Calculated properties

Compound; Theory; Result
Ge hopping along Si¹⁺-Ge(for Si²⁺)-O at a Si(110)/SiO2 interface, model D (entry 71: Si-Si 2.49 Å, Si-O-Si 163°); PET-MAD (a learned potential); "formation energy referenced to the atom in crystalline Si 3.06 eV; energy change ΔE of the diffusion jump -1.17 eV"
chemisorbed oxygen on Os(0001); BEEF-vdW (VASP, free layers: 2, layers: 4, spin orbit: False); "O adsorption energy at 1/4 ML coverage -2.66 eV; differential O adsorption energy from 1/4 to 1/2 ML -2.09 eV; work function at 1/4 ML relative to the clean surface 0.02 eV; O–surface stretching frequency at 1/4 ML 498 cm^-1"
O on Lu(0001) under +3% strain; r2SCAN (VASP); "O adsorption energy at 1/4 ML coverage -6.67 eV; differential O adsorption energy from 1/4 to 1/2 ML -6.61 eV; differential O chemisorption energy (1/2 → 1 ML) -6.49 eV; work function at 1/4 ML relative to the clean surface 0.13 eV"
Ca hopping along Si⁴⁺-S(for O)-Si⁴⁺ in amorphous SiO2, model A (across 22: Si-O-Si 136°) with charge +2; HSE06 (VASP, on a learned potential's structure); "formation energy referenced to the atom in crystalline Si and the host in the same charge state -13.2 eV; energy change ΔE of the diffusion jump 0.185 eV"
a-Ti0.50(Si,Ge)0.50/Si0.5Ge0.5 (wide contact sample 6, dopant: Sb on Ge, plane 4, site 5, NN: 3 Ge, 1 Si); PET-MAD (a learned potential, unrelaxed); impurity segregation energy from the bulk -0.0102 eV
(21-30) grain boundary in ruthenium with oxygen occupying interstitial position 2; DFT (r2SCAN); "E_seg per defect -2.18 eV; grain boundary energy per unit area 0.729 J/m^2; GB expansion e_GB 0.423 Å; RA product 0.7788 fΩ m²"
O2 on Ti(0001) with 1/4 ML O*; PET-MAD (a learned potential); "O2 dissociation barrier 0.00 eV; reaction energy for dissociative O2 adsorption -14.0 eV"
In for Si in plane 3 (site 4, with 1 Ti and 4 Si as neighbours) at a contact of amorphous Ti0.50Si0.50 on Si, sample 23; r2SCAN (VASP, relaxed, spin orbit: False); "impurity segregation energy from the bulk -0.816 eV; ΔSBH for electrons 0.283 eV; volume increase due to the dopant 7.95 Å³"
oxygen adsorbed on an Os bilayer on Ti(0001); BEEF-vdW (Quantum ESPRESSO); "O adsorption energy at 1/4 ML coverage -3.11 eV; differential O adsorption energy from 1/4 to 1/2 ML -2.27 eV; differential O chemisorption energy (1/2 → 1 ML) -1.77 eV; work function at 1/4 ML relative to the clean surface 0.15 eV"
O_ads on Au(111) covered with one monolayer of Pd and then dosed with 30 L of O2 at 400 K; BEEF-vdW (VASP); "adsorption energy of the last O atoms added -1.19 eV; average O adsorption energy -1.16 eV"
oxygen on Zr(0001), after 3 L of O2 at 300 K; kinetic Monte Carlo on the mean of r2SCAN and BEEF-vdW; O adatom coverage 0.38 ML
a Σ9(114) grain boundary in Cu with O for its roomy atom; PET-MAD (a learned potential); "E_seg per defect -0.906 eV; grain boundary energy per unit area 0.149 J/m^2; GB expansion e_GB 0.461 Å"
Σ = 3 (112) boundary in molybdenum with one atom removed from its spacious site and another from its crowded site (4-fold cell); PET-MAD (a learned potential); "E_seg per defect -0.0459 eV; grain boundary energy per unit area 2.30 J/m^2; GB expansion e_GB 0.507 Å"
Al impurity occupying Si site 7 in the amorphous Ti0.50Si0.50 contact film on Si (sample 1, neighbouring atoms: 6 Ti and 2 Si); a tunnelling model on r2SCAN (VASP, relaxed); decimal logarithm of the specific contact resistivity in ohm cm² -8.55
Σ11(113) Rh GB with N inserted interstitially at position 1; LDA (VASP, on a learned potential's structure); "E_seg per defect -0.0472 eV; grain boundary energy per unit area 0.505 J/m^2"
Ru (10-12) grain boundary with C at interstitial site 2 and substitutional S at the tight site; LDA (CP2K, on a learned potential's structure); RA product 0.6541 fΩ m²
Sn hopping along O-Si⁴⁺-O in amorphous SiO2, model G (around 77: Si-O-Si 133° and 142°); PET-MAD (a learned potential); "energy change ΔE of the diffusion jump 0.160 eV; migration barrier 2.45 eV"
Ga for Ge in the film (site 7, with 7 Ti and 1 Ge as neighbours) at a contact of amorphous Ti0.50Ge0.50 on Ge, sample 1; r2SCAN (VASP, relaxed, force limit: 0.01); "impurity segregation energy from the bulk 0.343 eV; ΔSBH for electrons 0.0138 eV; volume increase due to the dopant 2.30 Å³"
O on Ir(111) under +2.8% strain; the mean of r2SCAN and BEEF-vdW; "O adsorption energy at 1/4 ML coverage -1.84 eV; work function at 1/4 ML relative to the clean surface 0.08 eV; O–surface stretching frequency at 1/4 ML 430 cm^-1; energy change on swapping the surface and subsurface layers under oxygen 0.00 eV per atom"
B_Si at the a-Zr0.50Si0.50/Si contact (plane 2, site 1, 4 Si neighbours, sample 3); r2SCAN (VASP, relaxed); "impurity segregation energy from the bulk -0.636 eV; ΔSBH for electrons 0.334 eV; volume increase due to the dopant -12.8 Å³"
O adsorbed on monolayer Re on Tc(0001); the mean of r2SCAN and BEEF-vdW; "O adsorption energy at 1/4 ML coverage -3.43 eV; differential O adsorption energy from 1/4 to 1/2 ML -3.36 eV; differential O chemisorption energy (1/2 → 1 ML) -2.89 eV; work function at 1/4 ML relative to the clean surface 0.16 eV; O–surface stretching frequency at 1/4 ML 546 cm^-1; energy change on swapping the surface and subsurface layers under oxygen -0.21 eV per atom"
Ga for Si in plane 2 (site 1, with 4 Si as neighbours) at a contact of amorphous Ti0.50Si0.50 on Si, sample 10; a tunnelling model on r2SCAN (VASP, relaxed); decimal logarithm of the specific contact resistivity in ohm cm² -8.99
B hopping along Si²⁺-Si²⁺-CH2(for O) at a Si(110)/SiO2 interface, model A (entry 42: Si-Si 2.34 Å, Si-O-Si 145°) at -4.0% strain; PET-MAD (a learned potential); "energy change ΔE of the diffusion jump 0.594 eV; migration barrier 1.08 eV"
Ga hopping along O-Si⁴⁺-O at a Si(001)/SiO2 interface, model A (around 5: Si-O-Si 131° and 146°); PET-MAD (a learned potential); "energy change ΔE of the diffusion jump 2.04 eV; migration barrier 2.47 eV"
(10-11) ruthenium grain boundary containing a substitutional sulfur impurity at its spacious site; r2SCAN (our DFT code, relaxing); "E_seg per defect -0.546 eV; grain boundary energy per unit area -0.0707 J/m^2; GB expansion e_GB 1.17 Å; RA product 0.5997 fΩ m²"
Si-site Sb at the junction of amorphous Ti0.50Si0.50 with Si (sample no. 7, layer 1, site no. 1, local environment: 3 Ti, 3 Si); r2SCAN (VASP, relaxed); "impurity segregation energy from the bulk -1.38 eV; ΔSBH for electrons -0.123 eV; volume increase due to the dopant 10.7 Å³"
O hopping along Si¹⁺-CH2(for O)-Si³⁺ at a Si(001)/SiO2 interface, model B (across 31: Si-O-Si 167°) at +7.0% strain; HSE06 (VASP, on relaxed structures); "energy change ΔE of the diffusion jump -0.377 eV; migration barrier 3.03 eV"
a Σ5(210) grain boundary in Ir with Si in hole 1; PET-MAD (a learned potential, grain ang: 18, relaxed ang: 12); "E_seg per defect -1.09 eV; grain boundary energy per unit area 0.369 J/m^2; GB expansion e_GB 0.874 Å"
O_ads on Ir(111) covered with one monolayer of Pt and then dosed with 30 L of O2 at 400 K; kinetic Monte Carlo on the mean of r2SCAN and BEEF-vdW; O adatom coverage 0.00 ML
Se impurity occupying Si site 2 in layer 2 of an amorphous Ti0.50(Si,Ge)0.50 contact to Si0.5Ge0.5 (2 Ge and 2 Si neighbors, wide sample 7); r2SCAN (VASP, relaxed); "impurity segregation energy from the bulk -1.65 eV; ΔSBH for electrons -0.196 eV; volume increase due to the dopant 7.86 Å³"
Σ13(320) molybdenum grain boundary decorated with one boron atom in each of interstitial voids 1 and 3; PET-MAD (a learned potential); "E_seg per defect -2.37 eV; grain boundary energy per unit area -0.431 J/m^2; GB expansion e_GB 0.394 Å"
a Σ3(111) grain boundary in Ir with O in hole 2; DFT (r2SCAN); "E_seg per defect -1.66 eV; grain boundary energy per unit area -3.96 J/m^2; GB expansion e_GB 1.25 Å; RA product 0.7049 fΩ m²"